DFT results

## one Fe atom on a substrate-free GaSe single layer with an isolated Se vacancy in the uppermost Se plane
r2SCAN+rVV10 results
remark: not checked against measurements; leaving the opening costs more
Eb for penetration through the sheet, from the most stable site: 2.64 eV

## one Mo atom on defect-free freestanding single-layer 1H-MoS2
r2SCAN+rVV10 results
remark: not checked against measurements; the saddle is unconfirmed; assumes that the spin changes freely; a lower state that displaces an atom of the sheet isn't counted
Eb for penetration through the sheet, from the most stable site: 2.57 eV

## one scandium atom on an unsupported, defect-free monolayer of GaS
RPBE on r2SCAN+rVV10 geometries results
remark: not checked against measurements; the highest hop lies on one face, not in the crossing; a lower state that displaces an atom of the sheet isn't counted
Eb for penetration through the sheet, from the most stable site: 1.59 eV

## Zr adatom on free-standing 1H-MoS2 monolayer with a θ = 21.8° 5-7 tilt GB featuring S-S bonds
RPBE on r2SCAN+rVV10 geometries results
remark: not checked against measurements; leaving the opening costs more
Eb for penetration through the sheet, from the most stable site: 1.46 eV

## Sr adatom on free-standing 1H-TaS2 monolayer with a Ta monovacancy
r2SCAN+rVV10 on rev-vdW-DF2 geometries results
remark: not checked against measurements; the highest hop lies on one face, not in the crossing; noisy, as this method makes the sheet falsely magnetic
Eb for penetration through the sheet, from the most stable site: 1.31 eV

## one Ni atom on a free-standing trigonal-prismatic (1H) WSe2 monolayer with two adjacent Se top-bottom pairs missing
RPBE on r2SCAN+rVV10 geometries results
remark: not checked against measurements; assumes that the spin changes freely; leaving the opening costs more
Eb for penetration through the sheet, from the most stable site: 1.17 eV

## Hf single atom on pristine 1T-phase SnS2 monolayer, free-standing
r2SCAN+rVV10 results
remark: not checked against measurements; assumes that the spin changes freely
Eb for penetration through the sheet, from the most stable site: 3.93 eV

## one Rh atom on free-standing pristine monolayer GaS
RPBE on r2SCAN+rVV10 geometries results
remark: not checked against measurements; may not be converged
Eb for penetration through the sheet, from the most stable site: 2.39 eV

## one Hf atom on defect-free freestanding single-layer 1H-MoSe2
rev-vdW-DF2 on r2SCAN+rVV10 geometries results
remark: not checked against measurements; the top is a crossing of two electronic states; a lower path may be missing; the highest hop lies on one face, not in the crossing; assumes that the spin changes freely; a lower state that displaces an atom of the sheet isn't counted
Eb for penetration through the sheet, from the most stable site: 1.47 eV

## one manganese atom on an unsupported, defect-free monolayer of GaS
rev-vdW-DF2 on r2SCAN+rVV10 geometries results
remark: not checked against measurements; assumes that the spin changes freely
Eb for penetration through the sheet, from the most stable site: 1.39 eV

## single Al atom on unsupported pristine trigonal-prismatic (1H) monolayer WSe2 at 6% equibiaxial tensile strain
r2SCAN+rVV10 results
remark: not checked against measurements
Eb for penetration through the sheet, from the most stable site: 2.20 eV

## Ru adatom on free-standing 1H-MoS2 monolayer with a Mo monovacancy
r2SCAN+rVV10 results
remark: not checked against measurements; leaving the opening costs more
Eb for penetration through the sheet, from the most stable site: 5.31 eV

## one Mo atom on defect-free freestanding single-layer 1H-MoTe2
HSE06+rVV10 on r2SCAN+rVV10 geometries results
remark: not checked against measurements; assumes that the spin changes freely
Eb for penetration through the sheet, from the most stable site: 4.26 eV

## one Y atom on free-standing pristine monolayer 1T-SnS2
rev-vdW-DF2 on r2SCAN+rVV10 geometries results
remark: not checked against measurements; a lower path may be missing
Eb for penetration through the sheet, from the most stable site: 3.57 eV

## one Ti atom on free-standing pristine monolayer 1H-WSe2, at 6% biaxial tension
RPBE on r2SCAN+rVV10 geometries results
remark: not checked against measurements; may not be converged; the highest hop lies on one face, not in the crossing; assumes that the spin changes freely
Eb for penetration through the sheet, from the most stable site: 2.83 eV

## single W atom on unsupported pristine trigonal-prismatic (1H) monolayer WSe2 at 4% equibiaxial tensile strain
r2SCAN+rVV10 results
remark: not checked against measurements; the top is a crossing of two electronic states; assumes that the spin changes freely
Eb for penetration through the sheet, from the most stable site: 3.91 eV

## single Mo adatom on suspended graphene containing a divacancy with its 4 edge atoms alternately replaced by N and O
rev-vdW-DF2 on r2SCAN+rVV10 geometries results
remark: not checked against measurements; leaving the opening costs more; a lower state that displaces an atom of the sheet isn't counted
Eb for penetration through the sheet, from the most stable site: 1.82 eV

## Zn adatom on free-standing graphene with a divacancy
HSE06+rVV10 on r2SCAN+rVV10 geometries results
remark: not checked against measurements
Eb for penetration through the sheet, from the most stable site: 3.18 eV

## one molybdenum atom on free-standing monolayer 1H-TaS2 with oxygen in place of one sulfur of the upper face
rev-vdW-DF2 results
remark: not checked against measurements
Eb for penetration through the sheet, from the most stable site: 2.86 eV

## one iridium atom on an unsupported, defect-free monolayer of GaSe
rev-vdW-DF2 on r2SCAN+rVV10 geometries results
remark: not checked against measurements; may not be converged; assumes that the spin changes freely
Eb for penetration through the sheet, from the most stable site: 3.81 eV